First-principles data

When Sr2TaVO6 (I4/m) is calculated with r²SCAN + spin-orbit coupling, the orbital moment μL of V with magnetisation parallel to [110] is -0.057 μ_B. When Ti3MnCo4 (R-3m, no. 166) is calculated with r²SCAN + spin-orbit coupling, the local orbital moment on Mn for spin quantisation along the c axis is 0.014 μ_B and the orbital moment per Mn atom (M ∥ a) is 0.013 μ_B. When MnPdPtCu (F-43m, no. 216) is calculated with r²SCAN + spin-orbit coupling, the orbital moment μL of Mn with magnetisation parallel to [1 −1 1] is 0.025 μ_B, the orbital moment μL of Pd with magnetisation parallel to [1 −1 1] is 0.003 μ_B, the orbital moment μL of Pt with magnetisation parallel to [1 −1 1] is 0.014 μ_B and the orbital moment μL of Mn with magnetisation parallel to [110] is 0.027 μ_B. When Fe2Rh5Cu (I4/mmm, no. 139) is calculated with r²SCAN + spin-orbit coupling, the local orbital moment on Fe for spin quantisation along the c axis is 0.055 μ_B, the orbital moment per Fe atom (M ∥ a) is 0.061 μ_B and the orbital moment per Cu atom (M ∥ a) is 0.008 μ_B. When LiVSi2O6 (P2_1/c, no. 14) is calculated with r²SCAN + spin-orbit coupling, the orbital moment μL of V for spins parallel to [0.65 0 1] is -0.038 μ_B. When CrRh (Cmmm, no. 65) is calculated with r²SCAN + spin-orbit coupling, the μ_orb of Cr (spins ∥ b) is 0.002 μ_B and the orbital moment per Cr atom (M ∥ a) is 0.001 μ_B. We ran r²SCAN + spin-orbit coupling on La2CoIr3P4 (P-4m2, no. 115) and found that its local orbital moment on Co for spin quantisation along the c axis is 0.047 μ_B and its orbital moment μL of Co with magnetisation parallel to [110] is 0.048 μ_B. We ran r²SCAN + spin-orbit coupling on MgTi2CrIr2Al2 (P-4m2, no. 115) and found that its μ_orb of Cr (spins ∥ b) is 0.037 μ_B and its local orbital moment on Cr for spin quantisation along the c axis is 0.035 μ_B. When V2Se3 (C2/c, no. 15) is calculated with r²SCAN + spin-orbit coupling, the orbital moment μL of V for spins parallel to [0.55 0 1] is -0.022 μ_B. When Mg3CrRh4 (P4/mmm) is calculated with r²SCAN + spin-orbit coupling, the orbital moment per Cr atom (M ∥ a) is 0.006 μ_B and the μ_orb of Cr (spins ∥ b) is 0.007 μ_B. We ran r²SCAN + spin-orbit coupling on Fe4NiPd3 (C2/m, no. 12) and found that its orbital moment μL of Ni with magnetisation parallel to [0 0 1] is 0.070 μ_B. When Ti3RuSe6 (R-3) is calculated with r²SCAN + spin-orbit coupling, the local orbital moment on Ru for spin quantisation along the c axis is 0.012 μ_B and the orbital moment per Ru atom (M ∥ a) is 0.006 μ_B. We ran r²SCAN + spin-orbit coupling on BaSr2VF8 (P2/m, no. 10) and found that its orbital moment μL of V for spins parallel to [1 0 −0.42] is -0.033 μ_B. When Sc2CrGaC (P4/mmm, no. 123) is calculated with r²SCAN + spin-orbit coupling, the local orbital moment on Cr for spin quantisation along the c axis is -0.017 μ_B. We ran r²SCAN + spin-orbit coupling on ZrTi4Mn5 (P4/mmm) and found that its local orbital moment on Zr for spin quantisation along the c axis is -0.028 μ_B and its orbital moment per Zr atom (M ∥ a) is -0.018 μ_B. When A-type gadolinia is calculated with r²SCAN + spin-orbit coupling, the orbital moment per Gd atom (M ∥ a) is 0.015 μ_B and the orbital moment μL of Gd with magnetisation parallel to [122] is 0.015 μ_B. We ran r²SCAN + spin-orbit coupling on CuMnTe4 (P2/m, no. 10) and found that its orbital moment μL of Mn for spins parallel to [1 0 −0.86] is 0.038 μ_B. When CaMnRhSi2 (I-4m2, no. 119) is calculated with r²SCAN + spin-orbit coupling, the local orbital moment on Mn for spin quantisation along the c axis is 0.021 μ_B, the local orbital moment on Rh for spin quantisation along the c axis is 0.022 μ_B, the orbital moment per Mn atom (M ∥ a) is 0.026 μ_B and the orbital moment per Rh atom (M ∥ a) is 0.002 μ_B. We ran r²SCAN + spin-orbit coupling on Mn3CoRh2As3 (Amm2, no. 38) and found that its orbital moment per Co atom (M ∥ a) is 0.049 μ_B and its orbital moment per Rh atom (M ∥ a) is 0.005 μ_B. We ran r²SCAN + spin-orbit coupling on Co5Rh (C2/m, no. 12) and found that its orbital moment μL of Rh for spins parallel to [1 0 0.93] is 0.065 μ_B and its orbital moment μL of Rh for spins parallel to [−0.21 0 1] is 0.063 μ_B. When MoFeNi14 (P4/mmm, no. 123) is calculated with r²SCAN + spin-orbit coupling, the local orbital moment on Mo for spin quantisation along the c axis is 0.002 μ_B, the local orbital moment on Fe for spin quantisation along the c axis is 0.054 μ_B and the orbital moment per Fe atom (M ∥ a) is 0.052 μ_B. We ran r²SCAN + spin-orbit coupling on Mn6CoIr (Amm2, no. 38) and found that its orbital moment per Ir atom (M ∥ a) is 0.024 μ_B and its local orbital moment on Ir for spin quantisation along the c axis is 0.026 μ_B. We ran r²SCAN + spin-orbit coupling on ScMn2SiC (Cmcm, no. 63) and found that its orbital moment per Sc atom (M ∥ a) is -0.005 μ_B, its orbital moment per Mn atom (M ∥ a) is 0.017 μ_B, its local orbital moment on Sc for spin quantisation along the c axis is -0.005 μ_B and its local orbital moment on Mn for spin quantisation along the c axis is 0.016 μ_B. When MgCr2Pd9 (P4/mmm, no. 123) is calculated with r²SCAN + spin-orbit coupling, the local orbital moment on Cr for spin quantisation along the c axis is 0.017 μ_B and the orbital moment per Cr atom (M ∥ a) is 0.017 μ_B.